{"compound": "α-cristobalite SiO2(101) with 4.9 single silanols per nm²", "system": "recoil ejection of OH from the surface, 7.357 eV center-of-mass recoil of OH along the outward normal, with its O atom 0.18 Å below the highest atom and 1 O-Si bond to the substrate, cell area 1.63 nm², T = 0 K, one trajectory", "method": "r²SCAN molecular dynamics", "net restoring force F acting on the recoiling OH at 6.15 fs [eV/Å]": 4.60, "net restoring force F acting on the recoiling OH at 13.55 fs [eV/Å]": 3.81, "net restoring force F acting on the recoiling OH at 22.46 fs [eV/Å]": 2.30, "net restoring force F acting on the recoiling OH at 35.96 fs [eV/Å]": 0.98, "net restoring force F acting on the recoiling OH at 50.96 fs [eV/Å]": 0.52, "net restoring force F acting on the recoiling OH at 70.46 fs [eV/Å]": 0.24}